With DFT (PBEsol), we obtain for the band of the skeletal bend at C bonded to Mo and O (mixed with the skeletal bend at Mo bonded to five C and O; the highest in wavenumber of 4 such; one mode per cell) at the reacting site after the step Mo(CO)6 → Mo(CO)5* + CO on SiO2(101) (α-cristobalite, 4.9 single silanols/nm²) (A_cell = 1.6 nm²) (remark: not checked against measurements; the product may have lower forms) a per-cell infrared absorption intensity for light polarized normal to the surface of 6.8 km/mol.